optB88-vdW//rev-vdW-DF2 gives the reaction Ru(PhEt)(chd)* → Ru(cyclo[C(CH2CH2)CHCHCHCHCH])(chd)* + H* on Ru(10-15) precovered with 11.8 H per nm² (1.69 nm² cell, PhEt: ethylbenzene, chd: 1,3-cyclohexadiene) (remark: the same calculation in rev-vdW-DF2 missed its lab check on clean surfaces' barriers; an adsorbate's ring lies on the surface, and has nearly left its metal) a transition-state energy relative to the adsorbed reactant of 0.96 eV. RPBE//rev-vdW-DF2 gives the reaction CHCHCCHC* → CHCCHC* + CH* on Rh(100) a transition-state energy relative to the adsorbed reactant of 1.03 eV.